{"formula": "RuYb2H6", "sg": "Fm-3m", "xc": "DFT-r2SCAN", "mean Bader charge (Yb) [e]": 1.51, "mean Bader charge (Ru) [e]": -0.06, "mean Bader charge (H) [e]": -0.49}
{"formula": "Ba2PtP3", "sg": "P21/c", "xc": "r2SCAN+rVV10", "mean Bader charge (Ba) [e]": 1.34, "mean Bader charge (Pt) [e]": -0.80, "mean Bader charge (P) [e]": -0.62}